Simulation summary

formula  space group  system  functional  density of states within about 0.2 eV of the Fermi level [states/eV per atom]  energy relative to the unstrained cell [meV/atom]  uniaxial stress, positive in tension [GPa]
TiPdGe  P-62m  +0.5% uniaxial strain along [11-20]  GGA-PBEsol  0.541  0.126  0.773